{"formula": "α-quartz SiO2", "sg": "P3_221", "case": "interstitial H next to interstitial F (H_i–F_i), charge +1, spin 1/2, about C1 symmetry, nucleus: Si with 4 O at 1.60 to 1.63 Å, 3.06 Å from the atom with the most spin", "xc": "HSE06 hybrid DFT", "remark": "HSE06, which gave the structure, may spread the hole too far", "N↑ − N↓ in the atom's Voronoi cell [electrons]": -0.001}
{"formula": "wurtzite GaN", "sg": "P6_3mc", "case": "vacant Ga site next to F at the N position (VGa–FN), charge +2, spin 3/2, about Cs symmetry, nucleus: F with 3 Ga at 2.09 to 2.14 Å, part of the defect, 3.56 Å from the atom with the most spin", "xc": "r²SCAN on HSE06 geometries", "remark": "a state with opposed spins is lower; the ground state is unsure", "N↑ − N↓ in the atom's Voronoi cell [electrons]": 0.007}
{"formula": "4H-SiC", "sg": "P6_3mc", "case": "interstitial N (N_i), 4H polytype, charge 0, spin 1/2, about Cs symmetry, nucleus: Si with 1 N at 1.71 Å and 3 C at 1.84 to 1.91 Å, 2.52 Å from the atom with the most spin, mean of 2 alike", "xc": "PBEsol on HSE06 geometries", "N↑ − N↓ in the atom's Voronoi cell [electrons]": 0.025}
{"formula": "diamond cubic Si", "case": "Cd on a lattice site (CdSi), charge +1, spin 3/2, about Td symmetry, nucleus: Si with 3 Si at 2.33 Å and 1 Cd at 2.58 Å, 2.58 Å from the atom with the most spin, mean of 4 alike", "xc": "r²SCAN on HSE06 geometries", "N↑ − N↓ in the atom's Voronoi cell [electrons]": 0.266}
{"formula": "m-HfO2", "case": "interstitial Fe (Fe_i), charge -1, spin 1/2, about C1 symmetry, nucleus: Fe with 4 O at 1.95 to 2.20 Å and 5 Hf at 2.55 to 2.74 Å, part of the defect and with the most spin", "xc": "PBEsol on HSE06 geometries", "N↑ − N↓ in the atom's Voronoi cell [electrons]": 1.177}
{"formula": "β-Si3N4", "sg": "P6_3/m", "case": "interstitial H next to a Si antisite on the N site (H_i–Si_N), charge +1, spin 1/2, on the N site with 3 Si at a mean 1.74 Å, about Cs symmetry, nucleus: Si with 3 N at 1.72 to 1.75 Å and 1 Si at 2.19 Å, 2.19 Å from the atom with the most spin, mean of 2 alike", "xc": "r²SCAN on HSE06 geometries", "remark": "this charge is never the stable one", "N↑ − N↓ in the atom's Voronoi cell [electrons]": 0.030}
{"formula": "monoclinic ZnGaInO4", "sg": "P2/m", "case": "O self-interstitial next to Si at the Ga position (O_i–Si_Ga), Ga and Zn ordered in rows, charge 0, spin 1/2, about C1 symmetry, nucleus: Si with 5 O at 1.70 to 1.74 Å, part of the defect, 1.7 Å from the atom with the most spin", "xc": "PBEsol on HSE06 geometries", "remark": "this charge is never the stable one", "N↑ − N↓ in the atom's Voronoi cell [electrons]": -0.009}
{"formula": "cubic Y2O3", "sg": "Ia-3", "case": "vacant Y site (VY), charge -2, spin 1/2, on the Y site with 6 O at a mean 2.28 Å, about C1 symmetry, nucleus: Y with 6 O at 2.23 to 2.32 Å, 2.3 Å from the atom with the most spin", "xc": "PBEsol on HSE06 geometries", "remark": "this charge is never the stable one", "N↑ − N↓ in the atom's Voronoi cell [electrons]": -0.007}
{"formula": "zinc-blende Si0.5Ge0.5", "case": "vacant Si site next to C at the Si position (VSi–CSi), an ordered alloy, charge +1, spin 1/2, about Cs symmetry, nucleus: Si with 4 Ge at 2.39 to 2.47 Å, 2.47 Å from the atom with the most spin, mean of 2 alike", "xc": "r²SCAN on HSE06 geometries", "remark": "sensitive to the k-mesh", "N↑ − N↓ in the atom's Voronoi cell [electrons]": 0.035}